Calculated properties

With vdW-DF2, we obtain for tetragonal CuScHf (space group P4/nmm) (on the lattice of HfTiCu) a net magnetic moment of 0.2 μB/atom.
Calculations on trigonal Mn₂CaP₂ (space group P3̄m1) (+1.5% uniaxial strain along [0001]) with r²SCAN+SOC yield a net magnetic moment of 1.2 μB/atom.
With LDA, we obtain for orthorhombic GaIn₂Fe₆Ti₃ (space group Immm) a net magnetic moment of 0.2 μB/atom.
Calculations on TiMnGa2 (space group P4/mmm) with optB88-vdW yield a net magnetic moment of 0.6 μB/atom.
Calculations on trigonal MoV₂S₅Te (space group P3m1) (on the lattice of W2MoS5Te) with HISS yield a net magnetic moment of 0.3 μB/atom.
Calculations on orthorhombic In₂AlCo₄Ge (space group Pmmm) (+4.5% biaxial strain in the (001) plane) with r²SCAN+rVV10 yield a net magnetic moment of 0.4 μB/atom.
Calculations on VGaO3 (space group R-3) (on the lattice of VAlO3) with PBEsol yield a net magnetic moment of 0.4 μB/atom.
With TM, we obtain for orthorhombic AlMn₃V₂ (space group Cmmm) (+1.6% uniaxial strain along [100]) (remark: doubtful) a net magnetic moment of 0.5 μB/atom.